DFT-PBEsol run on Pt5GeSi3 (space group Amm2) (remark: without LO-TO splitting) finished: top optical phonon = 412 cm⁻¹
PET-OMat-S (machine-learned potential) run on MgPd5Te (space group P4/mmm) (remark: without LO-TO splitting) finished: top optical phonon = 248 cm⁻¹
DFT-PBEsol run on Ni4Cu3 (space group R3), on the lattice of Pt4Cu3 (remark: without LO-TO splitting) finished: top optical phonon = 160 cm⁻¹
DFT-PBEsol run on ScAl5N6 (space group P3m1), +3% biaxial strain in the (0001) plane (remark: without LO-TO splitting) finished: top optical phonon = 803 cm⁻¹
r2SCAN+rVV10 run on AlSiTe (space group R-3m), +3% shear strain between [1-100] and [0001] (remark: without LO-TO splitting) finished: top optical phonon = 488 cm⁻¹
DFT-HSE06 run on Ir2CuZn (space group P4mm), +1.5% uniaxial strain along [100], other dimensions held (remark: without LO-TO splitting) finished: top optical phonon = 215 cm⁻¹
DFT-PBEsol run on InAl3P3Sb (space group P3m1) (remark: without LO-TO splitting) finished: top optical phonon = 442 cm⁻¹
DFT-PBEsol run on stannite CuZn2InS4 (space group I-42m), +2.4% uniaxial strain along [110], other dimensions held (remark: without LO-TO splitting) finished: top optical phonon = 323 cm⁻¹
DFT-r2SCAN run on Ca3PbO5 (space group P-43m) (remark: without LO-TO splitting) finished: top optical phonon = 596 cm⁻¹
DFT-PBEsol run on Sr2PdCuP2 (space group P-6m2) (remark: without LO-TO splitting) finished: top optical phonon = 320 cm⁻¹
SevenNet-l3i5 (machine-learned potential) run on Ga2Al3P3N2 (space group R3m) (remark: without LO-TO splitting) finished: top optical phonon = 628 cm⁻¹
DFT (LDA) run on arsenic selenide (space group P-3m1) (remark: without LO-TO splitting) finished: top optical phonon = 256 cm⁻¹
PET-OMAD-S (machine-learned potential) run on Ba2TlSbO6 (space group I4/m) (remark: without LO-TO splitting) finished: top optical phonon = 665 cm⁻¹
DFT-r2SCAN run on Ba2MgS2Br2 (space group I4/mmm), -1% biaxial strain in the (100) plane (remark: without LO-TO splitting) finished: top optical phonon = 387 cm⁻¹
DFT-r2SCAN run on Sr3Ca3Pt3Ag2Au (space group C2), +2.4% biaxial strain in the (100) plane (remark: without LO-TO splitting) finished: top optical phonon = 173 cm⁻¹
DFT-PBEsol run on AlB4N5 (space group Imm2), +1% biaxial strain in the (001) plane (remark: without LO-TO splitting) finished: top optical phonon = 1130 cm⁻¹